Within r2SCAN+rVV10, layered hexagonal (held flat) GaN with B on 8.33% of the cation sites (clamped to the wurtzite phase's (0001) plane at -2% biaxial strain, one quasi-random Ga44B4N48 cell) is found to have an effective coordination number (ECN) of Ga of 3.2, an average first-shell bond length of Ga of 1.844 Å, an effective coordination number (ECN) of B of 3.0, an average first-shell bond length of B of 1.464 Å, an effective coordination number (ECN) of N of 2.7 and an average first-shell bond length of N of 1.756 Å.

a 4-layer stack of InSe in AbbA BccB AbbA BccB stacking (sites lettered from the bottom, anions in capitals, doped by two symmetric gates, carriers at 300 K, atoms held fixed) was studied in rev-vdW-DF2 (remark: not checked against measurements), where its fraction of the doped electrons in layer 3 from the bottom at n = 1×10¹³ cm⁻² equals 0.26, its fraction of the doped electrons in layer 4 from the bottom at n = 1×10¹³ cm⁻² equals 0.23, its fraction of the doped electrons in layer 1 from the bottom at n = 3×10¹³ cm⁻² equals 0.25, its fraction of the doped electrons in layer 2 from the bottom at n = 3×10¹³ cm⁻² equals 0.25, its fraction of the doped electrons in layer 3 from the bottom at n = 3×10¹³ cm⁻² equals 0.24 and its fraction of the doped electrons in layer 4 from the bottom at n = 3×10¹³ cm⁻² equals 0.26.

Within r2SCAN with HSE06 band edges, substitutional platinum (PtC) in C (No. 227) (remark: not converged with the cell's size; spin-orbit coupling matters here, and is left out; less sure for a partly filled d or f shell; the host's gap may be too narrow) is found to have an acceptor ionization energy (0/-1) of 3.77 eV and a transition level ε(0/-1) measured down from the CBM of 1.53 eV.

a vacuum-separated HfO₂ (011) slab containing 4 cation planes and constructed from the non-centrosymmetric orthorhombic structure (space group Pca2_1) (polar axis c, with 1 × (OH⁻ added on the positive face and H⁺ added on the negative face) per 37 Å² cell) was studied in LDA on r2SCAN+rVV10 geometries (remark: not checked against measurements), where its surface energy σ (mean of both faces, relative to the crystal and free H2O at 0 K) equals 1.20 J m⁻², its ΔE vs. bulk m-phase (P21/c) and free H₂O at 0 K equals 743.9 meV per cation, its total energy of the corresponding bulk phase relative to the bulk m-phase (P21/c) equals 48.6 meV per cation and its total-energy change per pair of compensating surface charges, relative to the bare film, with H₂O consumed (negative if favored) equals -3.699 eV.